DFT results

Within r²SCAN, Mn6SSe4Te (space group P3m1, No. 156) is found to have a DOS near E_F (about ±0.4 eV) of 0.114 states/eV per atom, a near-E_F spin polarization of -30.82 % and a largest local spin magnetic moment μ_spin of 4.472 μ_B. Within PBEsol, K4SnO4 (space group P-1) (-1% biaxial strain in the (001) plane) is found to have an a-axis length of 6.422 Å, a b lattice parameter of 6.424 Å, a c-axis length of 9.848 Å, a density of 3.170 g/cm^3, a mean nearest-neighbor separation of 2.281 Å and a minimum first-shell coordination distance d_min of Sn of 1.969 Å. As measured, unstrained K4SnO4 (P-1) has a density of 3.12 g/cm³. Within PBE+SOC, a freestanding sheet of MgSnS2 (remark: doubtful) is found to have an E_vac − E_CBM of 4.64 eV. Within PET-MAD-S 1.6 (machine-learned potential), AgCu2AuSn2 (space group I4mm, No. 107) is found to have a formation energy from the elements of 0.03 eV atom⁻¹. Within PBE0@PBE, ordered WS0.5Se1.5 (space group P3m1, No. 156) is found to have a calculated minimum vertical band gap of 2.493 eV. PbZn3Te4 (space group P3m1) was studied in optB88-vdW, where its CBM effective mass equals 0.54 mₑ. B1 indium nitride was studied in LDA, where its Hill shear modulus equals 109.0 GPa, its aggregate Young's modulus Y (VRH) equals 275.3 GPa, its elastic stiffness c11 equals 308.4 GPa, its elastic stiffness c12 equals 136.1 GPa and its elastic stiffness c44 equals 127.6 GPa. MnP-type nickel monosilicide (+1.5% shear strain between [010] and [100]) was studied in PBE, where its DOS near E_F (about ±0.2 eV) equals 0.265 states/eV per atom. Within PBE, Cd3STe2 (space group Cm, No. 8) (remark: doubtful: the gap is so narrow that the bands may be inverted) is found to have a reciprocal of the direction-averaged inverse hole effective mass of 0.131 mₑ. Within WC, TiTaO4 (space group Cmmm, No. 65) is found to have a calculated band gap of 0.00 eV. LaSnScTiO6 (space group F-43m, No. 216) was studied in r²SCAN, where its volume per atom equals 12.7 Å^3/atom. GaAl2AsSb2 (space group P3m1) was studied in PBE (remark: without LO-TO splitting), where its ω_max(Γ) equals 324 cm⁻¹. InBN2 (space group P-6m2, No. 187) was studied in SCAN (remark: doubtful: it includes the strain energy of another functional's geometry), where its formation energy from the elements equals 1.15 eV atom⁻¹. Within SevenNet-l3i5 (machine-learned potential), YSc6GaN8 (space group Pm) is found to have a volume per atom of 11.8 Å^3/atom. Cd6S3Se2Te (space group P4/mmm, No. 123) was studied in PBE+D3(BJ), where its volume per atom equals 22.6 Å^3/atom. Within PBEsol, MnFePd3Co3 (space group P2/m, No. 10) (+3% biaxial strain in the (010) plane) is found to have a longest center-to-vertex distance in the Fe coordination polyhedron of 2.704 Å and an ε_zz (z normal to the (010) plane) of -3.964 %. Within r²SCAN, SiC2 (space group P-3m1) is found to have a volume per atom of 9.1 Å^3/atom. A freestanding sheet of AsSbSe2Te was studied in PET-OMat-S+D3(BJ) (machine-learned potential), where its wavenumber of the lowest-lying optical phonon at the Brillouin zone centre (negative if imaginary) equals 60.31 cm⁻¹. Within PBEsol, BaAg2Al (space group R-3m, No. 166) is found to have a density of 6.056 g/cm^3, a mean nearest-neighbor separation of 2.849 Å, an a-axis length of 4.579 Å, a c-axis length of 17.21 Å and an Al-site bond length averaged over the 6 nearest neighbours of 2.686 Å. Au4GaSb (space group R3, No. 146) was studied in revPBE+D3(BJ) (remark: doubtful: it includes the strain energy of another functional's geometry), where its formation energy from the elements equals 0.02 eV atom⁻¹. ordered Cs0.75Rb0.25Cl (space group Cmmm, No. 65) (+1% biaxial strain in the (001) plane) was studied in PBE, where its longest center-to-vertex distance in the Rb coordination polyhedron equals 3.566 Å and its ε_zz (z normal to the (001) plane) equals -0.294 %. ordered Nb0.5Ta0.5W (space group P2/m, No. 10) (-0.8% biaxial strain in the (001) plane) was studied in r²SCAN, where its calculated band gap equals 0.00 eV. Within SevenNet-0 (machine-learned potential), ordered W0.25Mo0.75C (space group Pmm2, No. 25) is found to have an incompressibility of 361 GPa. Within PET-OMAD-S (machine-learned potential), Sc4InGaN6 (space group Cm, No. 8) (remark: without LO-TO splitting) is found to have an ω_max(Γ) of 635 cm⁻¹. Within MACE-MPA-0 (machine-learned potential), wurtzite aluminum arsenide is found to have a Hill shear modulus of 34.47 GPa, an aggregate Young's modulus Y (VRH) of 91.17 GPa, an elastic stiffness c11 of 132.6 GPa, an elastic stiffness c12 of 66.17 GPa, an elastic stiffness c13 of 53.11 GPa and an elastic stiffness c33 of 161.3 GPa. Experimentally, AlAs (F-43m) has a shear modulus of 44 GPa and a Young's modulus of 116 GPa. MgBi2O5 (space group Cmcm) was studied in PBEsol, where its DOS near E_F (about ±0.4 eV) equals 0.307 states/eV per atom. LuGaO3 (space group R3c, No. 161) was studied in PBE, where its formation energy from the elements equals -2.61 eV atom⁻¹. CsRbBi2F8 (space group P2/m) (+0.5% biaxial strain in the (010) plane) was studied in PBEsol (remark: doubtful), where its reciprocal of the direction-averaged inverse hole effective mass equals 2.055 mₑ. Within LAK, WMo (space group Cmmm) (+0.75% biaxial strain in the (010) plane) is found to have a DOS near E_F (about ±0.2 eV) of 0.442 states/eV per atom, an average band velocity magnitude at E_F of 7.944 10⁵ m/s and a half-trace of the in-plane stress tensor (compression negative) of 3.440 GPa. Within PBEsol, GeSi2O6 (space group C2, No. 5) (on the lattice of SnSi2O6) (remark: doubtful) is found to have a Ge-site bond length averaged over the 4 nearest neighbours of 1.764 Å. Within r²SCAN+rVV10, ordered In2S1.5Te1.5 (space group C2/m, No. 12) (+1% biaxial strain in the (100) plane) is found to have a volume per atom of 28.1 Å^3/atom. D022 tantalum trialuminide (space group I4/mmm, No. 139) was studied in r²SCAN, where its DOS near E_F (about ±0.2 eV) equals 0.134 states/eV per atom.